monoclinic In₂Sb₂AlP₅ (Cm); DFT-PBEsol; average volume per atom: 24.7 Å³/atom
ZrRuSi (P-62m), +6.75% shear strain between [1-100] and [11-20]; SCAN; calculated band gap: 0.00 eV; vs measured: unstrained ZrRuSi (Fe2P type, P-62m): band gap = 0 eV (a metal, no gap)